With harmonic transition-state theory on RPBE//rev-vdW-DF2, we obtain for the reaction Si3H8* → SiH3SiH2* + SiH3* on Ni-terminated δ-Ni2Si(100) (axes b < a < c) precovered with 2.9 PF3 per nm² (A = 1.05 nm²) (remark: the layer rearranges into a higher form than its reference, and a lower one may exist; the barrier may be too low, as DFT didn't follow the whole path) a log10 of the backward rate constant in site⁻¹ s⁻¹ at 300 °C and unit coverages of 0.1 and a base-10 logarithm of the reaction probability per incident gas molecule at 300 °C, if not blocked by the layer of -0.1.

Calculations on the recoil ejection of AlF2 from the surface of reconstructed a-Al₂O₃ surface with OH, further modified with 7.2 HF per nm² (11.28 eV recoil of AlF₂ as a whole along the outward surface normal, 1 Al-O and 2 Al-F bonds to the surface, Al 1.99 Å below the highest atom, 1.11 nm² cell, 0 K, single trajectory, departing fragment = kicked atoms plus any ligands still attached, minus any atoms that broke away) with r²SCAN molecular dynamics (remark: may be off, as the trajectory didn't conserve energy well; a learned potential made the glass) yield a restoring force on the departing fragment at 104.8 fs of -1.02 eV/Å, a restoring force on the departing fragment at 125.8 fs of 1.13 eV/Å, a restoring force on the departing fragment at 149.8 fs of 0.86 eV/Å and a restoring force on the departing fragment at 173.54 fs of -1.84 eV/Å.

With r²SCAN with a full core hole, we obtain for an O atom (neighbours Ga at 1.96 Å (which has 5 O), In at 2.16 Å (6 O), In at 2.21 Å (6 O), In at 2.26 Å (5 O)) in amorphous InGaZnO4 (cooled at 3 K/ps) (defect-free, quenched sample 6, 1 eV broadening, energy scale calibrated to ZnO's measured peak) (remark: not checked against measurements; a learned potential made the glass) an O K-edge XAS peak cross-section (1st of 3 peaks) of 1.31 Mb, an O K-edge XANES peak height (absolute cross section, 2nd of 3 peaks) of 0.77 Mb and an O K-edge absorption cross section at the 3rd of 3 peaks of 0.62 Mb.

Calculations on B bound to the W vacancy in tungsten mononitride (WN) [Pm3̄m] (boron with 3 N in its first coordination shell) with DFT-r2SCAN yield a closest B-N contact of 1.44 angstrom, a shortest distance from B to the ideal lattice position of a remaining N atom of 1.63 angstrom and a distance from B to the nearest W vacancy of 2.1 angstrom.

With DFT-HSE06, we obtain for a Si dangling bond (backed by three Si, a model of the Pb1 centre) near the interface of interface model 2 of SiO₂ on Si(001) (1.1 Å into the Si from interface 2, total charge 0, reaction: Si• + HF → Si-F + H) (remark: one path at one site in one model; the released atom ends up bonded, not free; an end point may not be fully relaxed; the products have a lower arrangement; not checked against measurements) an activation energy of the reverse reaction of 1.42 eV and a reaction energy, ΔE of -0.10 eV.

Calculations on the gas-phase ion-pair formation e⁻ + CrCpF → CrCp⁺ + F⁻ + e⁻ with ωB97M-V//ωB97X-D3(BJ) (remark: not checked against measurements) yield a 0 K thermochemical threshold energy of 8.60 eV.

With HISS, we obtain for O_i in a-In-Ga-Zn-O (In:Ga:Zn = 1:3:2) (at a site where it rests at charge 0 as a peroxide ion, with O bonded to Ga at 1.94 Å, Ga at 2.12 Å, and O bonded to Zn at 2.02 Å, Ga at 2.16 Å, Zn at 2.19 Å) (remark: a learned potential made the glass; not checked against measurements, and a related check on crystals missed; one site in one model) a charge-state transition level (0/2−) under the CBM of 2.11 eV and a charge-state transition level (0/2−) referenced to the VBM of 1.59 eV.

Calculations on the Si_Hf–Ta_Hf pair in monoclinic hafnium oxide [P2₁/c] (ground-state configuration in each charge state) with DFT-HSE06 (remark: not checked against measurements) yield a lowest principal value of the defect elastic dipole, q = +1, Fermi energy at the valence-band maximum (expansion positive) of -21.1 eV, a middle of the three eigenvalues of the elastic dipole P, charge state q = +1, Fermi level pinned at the VBM, P > 0 for expansion of -3.5 eV and a maximum eigenvalue of the elastic dipole tensor P_ij for q = +1 and E_F = E_VBM (positive = expansive) of -0.1 eV.

Calculations on a Zn atom (neighbours O at 1.95, 1.96 and 2.03 Å; H at 1.68 Å; nearest metal Zn at 2.98 Å; 1.68 Å from the defect) at an O vacancy holding one H (charge +1; as H on metal; the missing O was bonded to 2 In and 2 Zn; nearest metals Zn at 1.9 Å, In at 2.2 Å, In at 2.4 Å, Zn at 2.7 Å and Zn at 3.6 Å) in amorphous In-Zn oxide (In:Zn = 1:5) with DFT-r2SCAN (remark: such values missed their lab check; a learned potential made the glass) yield a nuclear quadrupole coupling constant C_Q of ⁶⁷Zn of 13.1 MHz and an EFG asymmetry parameter η of 0.63.

Calculations on the gas-phase reaction H2O + SiCl(OSiH3)3 → HCl + Si(OH)(OSiH3)3 (second reactant: a molecular model of a chloride; surface modeled: silica) with transition-state theory with Eckart tunneling on PBE0-D3(BJ)//ωB97X-D3(BJ) (remark: not checked against measurements) yield a log10 rate constant (cm3 molecule-1 s-1, 100 °C, high-P limit) of -24.9, a log10 rate constant (cm3 molecule-1 s-1, 200 °C, high-P limit) of -22.7, a log10 rate constant (cm3 molecule-1 s-1, 300 °C, high-P limit) of -21.1 and a log10 rate constant (cm3 molecule-1 s-1, 400 °C, high-P limit) of -20.0.

Calculations on the fragmentation of adsorbed SiH₂I₂ into adsorbed SiH₂I and one iodine adatom on the Si-terminated (111) face of C54 TiSi₂ precovered with chlorine at an areal density of 10.3 atoms/nm² (A = 1.36 nm²) with RPBE//rev-vdW-DF2 (remark: the surface itself rearranges; the layer rearranges into a higher form than its reference, and a lower one may exist; an adsorbed state may be short-lived; the layer rearranges into a lower form than its reference; the layer has a lower arrangement that the search missed; the barrier may be too high, as the path starts above the reactants' lowest state; counts from the reactant's rearranged layer; the top may be too high, as its layer is in a higher form than the reactant's; may include a further rebuilding of the surface; no saddle was found on the path) yield an E_max(proposed path) − E(separately adsorbed products) of 2.26 eV.

Calculations on the reaction O-Ti(C5Me5)(OMe)2* + H2O → O-Ti(C5Me5)(OH)(OMe)* + MeOH (co-reactant's ligand exchange; following O-H* + Ti(C5Me5)(OMe)3 → O-Ti(C5Me5)(OMe)2* + MeOH; the grafted Ti is bonded to one O of the surface) on α-cristobalite SiO2(101) with 4.9 single silanols per nm² (1.63 nm² cell) with r²SCAN+rVV10 yield an E_HOMO − E_vac of the slab after the reaction step with any gaseous product removed of -5.60 eV, a slab LUMO energy relative to vacuum after the reaction step (any gaseous product removed) of -2.50 eV and a shift in the cell's dipole toward the vacuum after the step and purge of any gaseous product, referenced to the pre-step surface of -0.15 e Å.